First-principles data

rev-vdW-DF2//r2SCAN+rVV10 gives the reaction O-H* + O-Hf(NEt2)3* → (O)2Hf(NEt2)2* + HNEt2 (later ligand exchange; following O-H* + Hf(NEt2)4 → O-Hf(NEt2)3* + HNEt2; the grafted Hf is bonded to one O of the surface) on amorphous SiO2 with 4.1 OH groups per square nanometer (surface cell area 1.45 nm²) (remark: not checked against measurements; may be largely strain; one patch of a glass that a learned potential made) a reaction energy to the separated products of 0.00 eV, a reaction energy with products still adsorbed of -0.48 eV and a product desorption energy of 0.49 eV.

r2SCAN+rVV10//rev-vdW-DF2 predicts that *CCHCHCHC → *CCHCHCC + *H over Mo(110) (remark: not checked against measurements) has a reaction energy at infinite separation of the adsorbed species of -0.49 eV.